crystal	system	method	remark	thermochemical threshold at 0 K [eV]
gas-phase ion-pair formation e⁻ + ZrCl4(SMe2) → ZrCl4⁻ + Me2S⁺ + e⁻	-	r²SCAN-D4//ωB97X-D3(BJ)	not checked against measurements	7.61
the gas-phase dissociative electron attachment e⁻ + tBuSH → StBu⁻ + H	parent molecule: tert-butanethiol	PBE0-D3(BJ)//ωB97X-D3(BJ)	not checked against measurements	1.68
the gas-phase dissociative electron attachment e⁻ + SnH2I2 → SnH2I⁻ + I	-	ωB97M-V//ωB97X-D3(BJ)	not checked against measurements	-0.11
the gas-phase dissociative ionization e⁻ + SnF2Br → SnFBr + F⁺ + 2 e⁻	-	ωB97M-V//ωB97X-D3(BJ)	not checked against measurements	20.26
gas-phase dissociative ionization e⁻ + GeMe2 → GeMe + CH3⁺ + 2 e⁻	-	PBE0-D3(BJ)//ωB97X-D3(BJ)	not checked against measurements; a structure keeps a stray imaginary mode	12.66
gas-phase dissociative electron attachment e⁻ + TaCl4(SMe) → TaCl4⁻ + SMe	-	ωB97M-V//ωB97X-D3(BJ)	not checked against measurements; a ground state's spin is unsure	0.68
gas-phase dissociative ionization e⁻ + CF2=C=CF2 → C3F3⁺ + F + 2 e⁻	parent molecule: tetrafluoroallene	r²SCAN-D4//ωB97X-D3(BJ)	-	13.13
reaction IrO2Cl(g) + e⁻ → IrO2⁺(g) + Cl⁻(g) + e⁻	-	PBE0-D3(BJ)//ωB97X-D3(BJ)	not checked against measurements	10.53
the gas-phase dissociative electron attachment e⁻ + TiOBr2 → TiOBr + Br⁻	-	CCSD(T)//ωB97X-D3(BJ)	not checked against measurements; some of this molecule's thresholds have a large triples correction	0.79
gas-phase dissociative electron attachment e⁻ + Et2O → CH3CHOCH2CH3⁻ + H	parent molecule: diethyl ether	ωB97M-V//ωB97X-D3(BJ)	not checked against measurements	4.19
reaction SnCl2I(g) + e⁻ → SnClI⁺(g) + Cl⁻(g) + e⁻	-	B2GP-PLYP-D3(BJ)//ωB97X-D3(BJ)	not checked against measurements	7.56
gas-phase dissociative electron attachment e⁻ + PH2(NHtBu) → PH(NHtBu)⁻ + H	-	ωB97M-V//ωB97X-D3(BJ)	not checked against measurements	2.48
gas-phase dissociative ionization e⁻ + Ru(EtCp)(CO) → Ru(CO)⁺ + EtCp + 2 e⁻	-	r²SCAN-D4//ωB97X-D3(BJ)	not checked against measurements	11.31
dissociative ionization of gaseous BiOF into BiF + O⁺ + 2 e⁻ by electron impact	-	CCSD(T)//ωB97X-D3(BJ)	not checked against measurements	17.20
gas-phase ion-pair formation e⁻ + tBuCHO → (CH3)2CCHO⁺ + CH3⁻ + e⁻	parent molecule: 2,2-dimethylpropanal	ωB97M-V//ωB97X-D3(BJ)	not checked against measurements	11.25
gas-phase dissociative ionization e⁻ + LaH(OMe)2 → La(OMe)2 + H⁺ + 2 e⁻	-	ωB97M-V//ωB97X-D3(BJ)	not checked against measurements	16.34
gas-phase dissociative electron attachment e⁻ + Ir(hfac)(C2H4) → Ir(C2H4)⁻ + hfac	hfac: hexafluoroacetylacetonato	PBE0-D3(BJ)//ωB97X-D3(BJ)	not checked against measurements; a ground state's spin is unsure	3.33
the gas-phase ion-pair formation e⁻ + ReO2 → ReO⁺ + O⁻ + e⁻	-	PBE0-D3(BJ)//ωB97X-D3(BJ)	not checked against measurements; a ground state's spin is unsure	13.74
the gas-phase dissociative ionization e⁻ + NbOF2 → NbOF + F⁺ + 2 e⁻	-	ωB97M-V//ωB97X-D3(BJ)	not checked against measurements	23.79
gas-phase dissociative electron attachment e⁻ + Ni(OH)(acac) → Ni(OH) + acac⁻	acac: acetylacetonato	ωB97M-V//ωB97X-D3(BJ)	not checked against measurements	1.42
the gas-phase ion-pair formation e⁻ + SiF3(dmae) → SiF3⁻ + dmae⁺ (rearranged) + e⁻	dmae: 2-dimethylaminoethoxo	r²SCAN-D4//ωB97X-D3(BJ)	not checked against measurements	8.15
the gas-phase dissociative ionization e⁻ + CrF4 → CrF3 + F⁺ + 2 e⁻	-	ωB97M-V//ωB97X-D3(BJ)	not checked against measurements	21.13
the gas-phase dissociative electron attachment e⁻ + PtHMe3 → PtMe3 + H⁻	-	B2GP-PLYP-D3(BJ)//ωB97X-D3(BJ)	not checked against measurements	1.80
gas-phase dissociative ionization e⁻ + SiMe3(NEt2) → SiMe3⁺ + NEt2 + 2 e⁻	-	B2GP-PLYP-D3(BJ)//ωB97X-D3(BJ)	not checked against measurements	10.19